DFT results

## tetragonal STO (space group I4/mcm), substitutional osmium on the titanium site, charge -1, spin 1/2, about C4h symmetry, nucleus: Ti with 6 O at 1.90 to 1.99 Å, 3.89 Å from the atom with the most spin, mean of 4 alike
DD-PBE0 on HSE06 geometries results
remark: hardly checked against measurements for such a metal; some of the distortion may be the host's own
A_iso(⁴⁷Ti): 0.99 MHz
axial component of the ⁴⁷Ti hyperfine tensor, (A∥ − a_iso)/2: 0.42 MHz

## intermediate of the gas-phase silylation Ir(acac)(CO)2 + Si2Cl6 → Ir(SiCl3)(CO)2 + SiCl3OC(CH3)(CHC(CH3)(O)), singlet, whose only reacting bonds are the old Ir-O and the new Ir-Si, off the path; acac: acetylacetonate
ωB97M-V//ωB97X-D3(BJ) results
remark: not checked against measurements
enthalpy change from the free reactants at 298 K: -132.4 kJ/mol

## amorphous InZnO_x (In/Zn = 2/1), In atom (bonded to 5 O; 2.95 Å from the defect) at interstitial H (charge -1; as H on metal; nearest metals In at 2.0 Å, In at 2.1 Å, In at 2.8 Å, In at 3.0 Å and Zn at 3.0 Å)
HSE06 on r²SCAN geometries results
remark: such values missed their lab check, which had only other elements; a learned potential made the glass; usually not the lowest form at this charge; includes a lasting rearrangement of the glass
¹¹⁵In C_Q: -155 MHz

## amorphous In-Ga-Zn oxide (In:Ga:Zn = 3:1:1), O atom (bonded to 2 In and 2 Ga; to 2 In and 1 Ga without the defect; 3.65 Å from the defect) at an O vacancy (charge +2; the missing O was bonded to 2 In and 1 Ga; nearest metals Ga at 1.7 Å, In at 2.1 Å, In at 2.3 Å, In at 3.2 Å and Ga at 3.3 Å)
LAK on r²SCAN geometries results
remark: such values missed their lab check; a learned potential made the glass
¹⁷O QCC (C_Q): 4.17 MHz